Compound & Space group & Case & Method & Remark & Result & observed \\
\hline
tetragonal HfZr₃O₈ & I4̄2m & - & DFT (PBE) & - & εs 103.9 & - \\
2H-ZnS(112̄0) surface & - & 7.7 Å thick & HSE06@PBE & - & computed minimum direct energy gap 3.756 eV & bulk ZnS (2H, P63mc): band gap = 3.91 eV (2 K, gap at Gamma) \\
orthorhombic TaWMo(100) surface & Fmm2 & 4.8 Å thick & revPBE & - & electronic density of states near the Fermi level (within about 0.2 eV) 1.400 states/eV per atom & - \\
tetragonal PtO(101) surface & - & 8.0 Å thick & PET-OMat-S (machine-learned potential) & - & surface energy σ 0.89 J m-2 & - \\
rhombohedral Hf₂CO & R3̄m & neutral oxygen vacancy, 28-atom supercell, referenced to the pure elements & DFT (PBEsol) & - & formation energy 4.70 eV & - \\
monoclinic Al₅InP₂As₃Sb & Cm & - & DFT (PBEsol) & - & CBM effective mass 0.32 m_0 & - \\
SiGe & R-3m & - & DFT (PBE) & - & computed minimum direct energy gap 0.552 eV & - \\
AuI & P42/ncm & sheet, 3 layers & r2SCAN+rVV10 & - & electron affinity χ 3.42 eV & - \\
wurtzite GaAs & - & neutral gallium-on-arsenic antisite, supercell of 36 atoms & DFT (PBEsol) & - & mean outward NN displacement Δr around the defect -0.012 Å; maximum host-atom displacement 0.062 Å & - \\
MgSc2GeO6 & P21/c & (010) surface, 8.0 Å film & hybrid DFT (HSE06) & - & ionization potential 7.34 eV & - \\
Ru3IrNi2Al6 & P4mm & Zn substituting for Ni (site 2 of 2), 1 in 4 & rSCAN & doubtful: it includes the strain energy of another functional's geometry & substitutional energy 1.15 eV & - \\
monoclinic MgZn₃S₃Se(010) surface & Cm & 3.9 Å thick & TPSS & doubtful: it includes the strain energy of another functional's geometry & surface energy σ 0.31 J m-2 & - \\
hexagonal NbTiS₄ & P6̄m2 & neutral titanium-on-niobium antisite, 24-atom supercell, referenced to the pure elements & PBE+D3(BJ) & - & formation energy -0.12 eV & - \\
tetragonal BaPtSi₃ & I4mm & substitutional lanthanum impurity at the barium site, 1 in every 5 substituted & rVV10 & - & electronic density of states near the Fermi level (within about 0.4 eV) 0.327 states/eV per atom & - \\
cubic Cs₃AlF₆(110) surface & Fm3̄m & 13.0 Å thick & PBE0@PBE & - & computed minimum direct energy gap 7.690 eV & - \\
cubic Cd₃ZnSe₄ & P4̄3m & - & PET-OMAD-S (machine-learned potential) & - & V/N 26.6 Å³/atom & - \\